r2SCAN meta-GGA predicts that LiMgRuGe (space group F-43m) has a net magnetic moment μ of 0.00 μB/atom.
r2SCAN gives InSe with Zn impurities at 10^16.2 cm⁻³, grown at 370 °C under conditions corresponding to 1 on a scale from anion-poor (0) to anion-rich (1) a log10 of the hole concentration in cm⁻³ of 16.16, an E_A − E_V of 0.0880 eV and a μ − μ_sat of 0.112 eV.
r2SCAN meta-GGA gives HfTeSe (space group Pnma) a net magnetic moment μ of 0.00 μB/atom.
r2SCAN meta-GGA predicts that Pb2MgWO6 (space group Pnma) has a ΔH_f of -2.10 eV per atom.
HSE06 with charge correction, and PBE+U band edges corrected to HSE06 predicts that the Ba-S defect in Al15Ga21N36 has a defect level (VBM = 0) of 1.486 eV and a photoluminescence energy of 2.04 eV.
Experimentally, AlN (P63mc) has a density of 3.3 g/cm³ (ceramic, AlN > 97%) and a cohesive energy of 263.6 kcal/mol. r2SCAN+rVV10 gives B1 AlN a density ρ of 4.15 g/cc, an energy relative to the most stable decomposition products of 147 meV atom⁻¹ and an E_coh of 5.80 eV per atom.
r2SCAN meta-GGA gives ZnMoO4 (space group P2/c) a depth of the electron polaron state below the conduction band minimum of 0.58 eV, a self-trapping energy E_ST for electrons of 0.04 eV and a depth of the self-trapped electron level on Mo of 0.58 eV.
r2SCAN meta-GGA gives RbNaMg2H6 (space group P4/mmm) an ε(0) of 19.5.